First-principles data

r2SCAN gives monoclinic Ag₃BiCu₃O₈ in C2/m an atomic volume of 15.0 Å^3/atom.